DFT results

According to ωB97X-D3(BJ), gaseous SiCl(OCH3)2(CH2CH2CH3) has a magnitude of the dipole moment of 1.16 D.
At the rev-vdW-DF2 level, gaseous Be4(NO3)6O (derived from the crystal (space group P3, 3 formula units per primitive cell)) shows a dipole moment magnitude of 0.02 D, a harmonic frequency of the softest vibrational mode of 34 cm⁻¹ and a d_avg(Be–O) of 1.637 angstrom.